DFT results

At the rev-vdW-DF2 level, Ni2Si (110) [Pnma, orthorhombic] (outer planes as cut: Ni/Ni/Ni/Ni at depths of 0.0/0.4/0.6/1.0 Å, axes: 5.0 × 3.7 × 7.0 Å) (remark: not checked against measurements) shows a surface formation energy (at mid-range chemical potentials) of 2.59 J/m^2, a surface formation energy (Si-poor limit) of 2.44 J/m^2 and a surface formation energy (Si-rich limit) of 2.75 J/m^2.

According to harmonic transition-state theory on r²SCAN+rVV10//rev-vdW-DF2, the reaction SiH3OC(CH3)(CHC(CH3)(O))* → SiH2OC(CH3)(CHC(CH3)(O))* + H* on Ir(211) (remark: the same calculation in rev-vdW-DF2 missed its lab check on barriers; a lower, chelated state may have been missed; it probably has a faster way to split; the saddle is mainly another motion than the bond's breaking) has a log10 of the rate constant of the forward reaction in s⁻¹ at 200 °C of 10.4, a log10 of the rate constant of the forward reaction in s⁻¹ at 300 °C of 10.7 and a log10 of the rate constant of the forward reaction in s⁻¹ at 400 °C of 10.9.

At the r²SCAN+rVV10 level, TiCl4 adsorbed on the clean C54 TiSi2(001) surface (coverage 0.64 per nm², reacted: split into TiCl3 (on Si and Ti) and Cl (on Ti), 1 Ti-Cl bond opened) (remark: the thin slab distorts; the surface is metastable, as it has a lower form) shows a nearest adsorbate Ti–surface Ti bond distance of 3.05 Å, a shortest interfacial Cl-Ti bond, adsorbate Cl to substrate Ti of 2.27 Å and a shortest interfacial Ti-Si bond, adsorbate Ti to substrate Si of 2.38 Å.

According to PBEsol (partly with r²SCAN force constants) + T-matrix and Boltzmann transport, an As interstitial defect (As(i)) in c-BN (1E20 defects/cc, defect charge -1, free-carrier scattering off) (remark: the same calculation in r2SCAN missed its lab check on dopants that give free carriers; the defect's scattering is probably a little low; from a small supercell, whose images affect the defect strongly) has a κL (300 K, massless defect, IFC perturbation only) of 338 W/m·K.

According to ωB97M-V/SMD//B3LYP-D4 with 12 explicit outer waters, aqueous-phase [Al(C2H4NO2)(OH)(H2O)3]+ (octahedral, singlet, ligand bound by 1 amine N and 1 carboxyl O; ligand, in any protonation state: glycinate) has a sum of IAO charges on the outer-shell water molecules of 0.32 e.

At the ωB97M(2) with measured sublimation enthalpies level, the reaction Mo(N(CH3)2)4(g) + 16/3 O3(g) → Mo(s) + 8 CO2(g) + 12 H2(g) + 2 N2(g) (remark: the same calculation in ωB97M-V missed its lab check) shows a reaction enthalpy at 298 K of -42.82 eV.

According to r²SCAN on r²SCAN+rVV10 geometries, an O atom (bonded to 2 Si of the surface) of reacted N2O (split into N2 (with no bond to the surface) and O (on Si)) on OH/H-terminated Si(100)-(2×1) (one of each per dimer, all OH on the same side of the dimer row) (surface coverage 0.85 nm⁻²) (remark: other products may be lower) has an O Bader charge (ground state) of -1.63 e, a Bader charge on O in the core-hole state, including the charge of the hole of -0.95 e and a Bader electron gain ΔN of the adsorbate in response to core ionization (overestimates the transferred charge) of 0.31.

According to rev-vdW-DF2, SiF3CH3 on the Ni/Si-terminated (111) surface of NiSi has a ΔE_ZPE,ads of 0.01 eV, an adsorbate net charge from Bader charge analysis of -0.06 e, an adsorbate-induced work function change, one adsorbate per 1.16 nm² of -0.16 eV and a maximum harmonic vibrational wavenumber of the adsorbate of 3038 cm^-1.

At the DFT (r2SCAN) level, an O atom (bonded to 2 In and 2 Ga; 3.40 Å from the defect) at interstitial H (charge +1; as a hydroxyl; nearest metals Zn at 2.3 Å, Zn at 2.5 Å, In at 2.7 Å, Ga at 2.9 Å and Ga at 3.0 Å) in a-InGaZnO (In:Ga:Zn = 2:2:1) (remark: not checked against measurements; a learned potential made the glass; includes a lasting rearrangement of the glass; without the cell's charged background, about 0.2 eV higher per unit of positive charge; with the core hole its sign may differ) shows an initial-state O 1s core-level shift (CLS) from the mean O binding energy in the defect-free film of -0.09 eV and an O 1s binding energy shift in the initial-state approximation, relative to the same atom without the defect of 0.10 eV.

At the DFT (r2SCAN) level, a Ga atom (bonded to 4 O; to 5 O without the defect; 2.60 Å from the defect) at an O vacancy holding one H (charge -1; as H on metal; the missing O was bonded to 1 In and 2 Ga; nearest metals Ga at 1.5 Å, Zn at 1.6 Å, Zn at 2.3 Å, Ga at 2.5 Å and Ga at 3.0 Å) in InGaZnO4 with an amorphous structure (remark: such values missed their lab check; a learned potential made the glass; metals trap two of the electrons, and in HSE06 such forms are almost never as stable as charge +1) shows a ⁷¹Ga QCC (C_Q) of 29.0 MHz and an electric-field-gradient (EFG) asymmetry η of 0.36.

At the a collision-limit estimate on ωB97M(2)//PBE0-D3(BJ) level, the gas-phase reaction [MnCl2]2 → 2 MnCl2 (remark: not checked against measurements; a ground state's spin is unsure) shows an upper-limit estimate of log10(k∞ / s⁻¹) at T = 200 °C of 1.7, an upper-limit estimate of log10(k∞ / s⁻¹) at T = 300 °C of 4.6 and an upper-limit estimate of log10(k∞ / s⁻¹) at T = 400 °C of 6.6.

At the PBEsol on r²SCAN geometries level, Cu at the N position (Cu(N)) in Nb4N3 [I4/mmm, tetragonal] (lowest-energy inequivalent site) (remark: not checked against measurements) shows a heat of solution of copper (references: bulk Cu, N2) of 5.92 eV.

According to DFT (r2SCAN), a Zn atom (bonded to 4 O; 3.55 Å from the defect) at an O vacancy (charge 0; the missing O was bonded to 2 Ga and 1 Zn; nearest metals Ga at 1.5 Å, Ga at 1.6 Å, Zn at 2.0 Å, Zn at 2.7 Å and Zn at 3.6 Å) in amorphous GaZnO_x (Ga/Zn = 1/2) (remark: such values missed their lab check; a learned potential made the glass) has a ⁶⁷Zn NQCC (C_Q) of -20.9 MHz and an electric-field-gradient (EFG) asymmetry η of 0.42.

At the r²SCAN+rVV10 level, wurtzite-type AlN with indium substituted on 12.5% and lanthanum on 12.5% of the cation sites (zero stress, single Al36In6La6N48 SQS, monodomain state) shows a clamped-ion contribution to the piezoelectric constant e33 of -0.62 C m⁻², an e33^int of 2.17 C m⁻² and a clamped-ion elastic constant C33 of 389 GPa.

At the r²SCAN + T-matrix and Boltzmann transport level, F at the N position (F(N)) in InN (1E20 defects/cc, defect charge +2, free-carrier scattering off) (remark: this method missed its lab check on dopants that give free carriers) shows an average phonon-defect scattering rate at 0.5 THz due to the mass difference only of 3.8e-05 ns⁻¹, an average phonon-defect scattering rate at 1 THz due to the mass difference only of 0.00059 ns⁻¹, an average phonon-defect scattering rate at 1.5 THz due to the mass difference only of 0.0029 ns⁻¹, an average phonon-defect scattering rate at 2 THz due to the mass difference only of 0.0098 ns⁻¹, an average phonon-defect scattering rate at 3 THz due to the mass difference only of 0.063 ns⁻¹ and an average phonon-defect scattering rate at 4 THz due to the mass difference only of 0.043 ns⁻¹.

According to DFT-PBEsol, interstitial H at the Σ7 (321)[-111] symmetric tilt grain boundary in CsCl-type RuAl (solute coverage of one atom per 1.00 nm²) (remark: not checked against measurements) has a change in ideal work of separation per segregant atom, Rice-Wang thermodynamic model, segregant at its most favourable site on either fracture surface (negative if embrittling) of -0.62 eV.

According to optB88-vdW//rev-vdW-DF2, the surface reaction AlHCl_ads → AlCl_ads + H_ads on IrAl(110), Al/Ir termination (remark: this method puts whole depositions too far uphill; a bond is so stretched that an adsorbate may be little more than its pieces) has a ΔrE for separately adsorbed species of -0.15 eV.

At the unimolecular rate theory on PBE0-D3(BJ) level, gaseous WF3 (10 Pa in 100 Pa of N2) (remark: the same calculation in ωB97M-V missed its lab check on main-group rates; spin-orbit coupling is treated only roughly; a ground state's spin is unsure) shows a log₁₀ k_uni,tot (s⁻¹), upper bound for one-step decomposition at T = 100 °C of -61.3, a log₁₀ k_uni,tot (s⁻¹), upper bound for one-step decomposition at T = 200 °C of -45.5, a log₁₀ k_uni,tot (s⁻¹), upper bound for one-step decomposition at T = 300 °C of -35.3 and a log₁₀ k_uni,tot (s⁻¹), upper bound for one-step decomposition at T = 400 °C of -28.2.

At the r²SCAN on r²SCAN+rVV10 geometries level, a freestanding Hf0.5Zr0.5O2 membrane with (100) faces and 6 cation layers, derived from the polar oIII polymorph (Pca2_1) (polar axis c, Hf and Zr in alternate planes, 1×2 cell, bare, doped with 2 N for O and 1 O vacancy per 51 Å² cell, dopants in the outermost cation layer at the face with the lower vacuum level before doping) (remark: not checked against measurements; the doped film is only metastable) shows an E_sol (NH3 in, H2O out) of 2.883 eV per N and a Δ(ΔE_vac) on doping (higher minus lower vacuum-level face of the undoped film) of -0.13 eV.

According to RPBE, diffusion of the Al vacancy along the coincidence interface of Al3Sc(111) with Ti(0001) (surface cell ratio 1:4, misorientation 0°, Ti strain ε1 = -1.6%, ε2 = -1.6%) (remark: the same calculation in r2SCAN missed its lab check; an idealized interface) has an E_seg relative to the same defect in bulk Al3Sc (negative = bound) of 0.28 eV.

According to HSE06 on r²SCAN geometries, a hydroxyl's O at interstitial H (charge +1) in amorphous Ga-Zn oxide (Ga:Zn = 5:1) (remark: such values missed their lab check; a learned potential made the glass; some sites include a lasting rearrangement of the glass) has a mean absolute ¹⁷O NQCC (C_Q) of 8 oxygen sites of 6.17 MHz, a minimum absolute nuclear quadrupole coupling constant C_Q of oxygen-17 among 8 sites of 4.39 MHz, a largest absolute ¹⁷O NQCC (C_Q) of 8 oxygen sites of 8.03 MHz and a variability (1 SD) in the magnitude of the ¹⁷O QCC (C_Q) across 8 sites of 1.12 MHz.

At the r²SCAN + a Boltzmann size-effect model level, D022 VAl3 [I4/mmm, tetragonal] ((001) surface orientation, in-plane transport direction orthogonal to [100], no grain boundaries, purely diffuse surface scattering, D0_22-ordered tetragonal phase) (remark: not checked against measurements; its bulk resistivity comes from a calculation that missed its lab check) shows a thin-film resistivity at 295 K and 5 nm thickness of 143 μΩ-cm, a thin-film resistivity at 295 K and 10 nm thickness of 97.8 μΩ-cm and a thin-film resistivity at 295 K and 20 nm thickness of 71.4 μΩ-cm.

According to PBE0-D3(BJ)//ωB97X-D3(BJ), electron-impact cracking of TiHF2 gas to TiF2⁺ + H + 2e⁻ (remark: not checked against measurements) has a minimum energy thermochemically required for the reaction at 0 K of 10.55 eV.

At the rev-vdW-DF2 level, Al(CH3)/Al3Ta(110) adlayer system with Al termination (simulation cell of 1.4 nm² in the surface plane) (remark: at best metastable in rev-vdW-DF2) shows a φ (coverage 12.9 nm⁻²) of 4.16 eV.

At the r²SCAN+rVV10 level, the P21/c monoclinic phase of Hf0.5Zr0.5O2 with Ce dopants occupying 9.38% of cation sites (zero external stress, random alloy modelled by one Zr15Hf14Ce3O64 SQS) (remark: not checked against measurements) shows a calculated bandgap (counting any defect levels) of 2.45 eV.

At the HSE06 on r²SCAN geometries level, the coherent (111) twin boundary in ZnS [F-43m, cubic] (rotation twin, +3% strain along the plane normal (tension positive), mechanical work at that constant stress taken into account, period 36 Å) (remark: not checked against measurements) shows a calculated Eg without the fault of 3.163 eV.

According to DD-PBE0 on HSE06 geometries, F at the O position (F(O)) in m-HfO2 (charge 0, spin 1/2, on the O site with 3 Hf at a mean 2.08 Å, about C1 symmetry, nucleus: Hf with 7 O at 2.07 to 2.25 Å, 3.2 Å from the atom with the most spin) (remark: hardly checked against measurements for such a metal; the orbital term is left out, and may be large; the isotropic part lacks core polarization) has an isotropic hyperfine coupling constant of ¹⁷⁷Hf of -17.3 MHz and a ¹⁷⁷Hf dipolar HFC A_dip (A∥ = A_iso + 2A_dip) of 5.76 MHz.

At the PBEsol ΔSCF on r²SCAN geometries level, the vacancy–H complex (Va(O)–H(i)) in sinoite (Si2N2O) (charge -1, atom: N with 3 Si at 1.69 to 2.02 Å, 2.6 Å from the defect) (remark: such values missed their lab check) shows an EB(N 1s) − EB(N 1s, perfect crystal) of -1.58 eV.

According to DD-PBE0 on HSE06 geometries, As on Si's site next to P on Si's site in alpha-quartz SiO2 [P3221] (charge +1, spin 1/2, about C1 symmetry, nucleus: O with 1 Si at 1.65 Å and 1 As at 1.78 Å, 1.78 Å from the atom with the most spin) (remark: this charge is never the stable one) has an isotropic hyperfine parameter a for ¹⁷O of -66.4 MHz, an anisotropic part b of the ¹⁷O hyperfine interaction (A∥ = a_iso + 2b) of -44.0 MHz, an eQV_zz/h at the ¹⁷O nucleus of -6.73 MHz and a spin-up minus spin-down electron count in the atom's Voronoi cell of 0.238 electrons.

At the ωB97M-V//ωB97X-D3(BJ) level, the gas-phase reaction HCl + Si(CH3)(OSiH3)3 → CH4 + SiCl(OSiH3)3 (second reactant: a molecular model of a methyl; surface modeled: a low-k organosilicate) (remark: not checked against measurements) shows an enthalpy change of the reaction at 298 K of -91.1 kJ/mol, a reaction Gibbs energy ΔrG at 100 °C and 1 bar of -97.2 kJ/mol, a reaction Gibbs energy ΔrG at 200 °C and 1 bar of -97.9 kJ/mol, a reaction Gibbs energy ΔrG at 300 °C and 1 bar of -98.2 kJ/mol and a reaction Gibbs energy ΔrG at 400 °C and 1 bar of -98.2 kJ/mol.

According to scalar-relativistic CCSD(T), the Cr–Nb pair (neutral atoms, isolated) (lowest-energy state found, with respect to the isolated atoms) (remark: not checked against measurements; less sure, as one determinant describes the pair poorly) has an energy relative to the separated atoms at R = 1.4 Å of 6.504 eV, an energy relative to the separated atoms at R = 1.5 Å of 1.690 eV, an energy relative to the separated atoms at R = 1.6 Å of -0.548 eV and an energy relative to the separated atoms at R = 1.8 Å of -1.940 eV.

At the optB88-vdW//rev-vdW-DF2 level, atomic H on CH3-precovered Ru(0001) (5.9 CH3/nm²) (simulation cell of 1.02 nm² in the surface plane) (remark: the same calculation in rev-vdW-DF2 missed its lab check on clean surfaces) shows a ΔEf (vs. H2(g)) of -0.55 eV and a ΔE_ads relative to the clean surface (positive = weaker adsorption) of 0.00 eV.